DFT results

According to transition-state theory on RPBE//r2SCAN+rVV10, the etch step (*O)2SiF2 + HF(g) + HF(g) → (*O)SiF3 + *OH + HF(g) (HF breaking the Si-O back bond, with a second HF as the proton's relay; once the site has reacted with 1 HF) on α-quartz SiO2(10-10) with 7.6 × 10¹⁴ vicinal silanols cm⁻² (1.31 nm² cell) (remark: r2SCAN+rVV10 missed its lab check on barriers; a higher saddle may lie on the way) has a log10 of the rate constant in s⁻¹ for reaction from the adsorbed state at 25 °C of -33.1, a log10 of the rate constant in s⁻¹ for reaction from the adsorbed state at 250 °C of -14.4 and a log10 of the rate constant in s⁻¹ for reaction from the adsorbed state at 600 °C of -4.4.

At the PBEsol ΔSCF on r2SCAN+rVV10 geometries level, an N atom (bonded to 2 C and W, and to Ir of the surface; one of 2 alike) of intact adsorbed W(NtBu)2(NMe2)2 on bare Ir(111) slab (coverage 0.63 per nm²) (remark: not checked against measurements) shows a core-level N 1s binding-energy shift (relative to N bonded to 2 C and W in gaseous W(NtBu)2(NMe2)2, after adding the adsorbate-free surface's work function) of 0.69 eV.